formula; symmetry; case; method; remark; result
wurtzite GaN; P63mc; Ga on N's site, net spin 3 μB at charge +1 and 2 μB at charge 0; DD-r²SCAN; such values missed their lab check; "Franck–Condon energy EFC in final charge state +1, from the ground-state geometry of initial charge state 0 0.56 eV; SHR in charge state +1, from the geometry of charge state 0 14; effective phonon energy ħΩ in charge state +1, along the +1/0 configuration coordinate 34 meV; Franck–Condon energy EFC in final charge state 0, from the ground-state geometry of initial charge state +1 0.60 eV; SHR in charge state 0, from the geometry of charge state +1 14; effective phonon energy ħΩ in charge state 0, along the +1/0 configuration coordinate 38 meV"
zincblende indium monophosphide; F-43m; gold substituting for indium, total magnetic moment 1 μB for q = -1 and 0 μB for q = -2; DD-r²SCAN; such values missed their lab check; "Franck–Condon energy EFC in final charge state -1, from the ground-state geometry of initial charge state -2 0.14 eV; SHR in charge state -1, from the geometry of charge state -2 9.8; effective phonon energy ħΩ in charge state -1, along the -1/-2 configuration coordinate 12 meV; Franck–Condon energy EFC in final charge state -2, from the ground-state geometry of initial charge state -1 0.14 eV; SHR in charge state -2, from the geometry of charge state -1 10; effective phonon energy ħΩ in charge state -2, along the -1/-2 configuration coordinate 12 meV"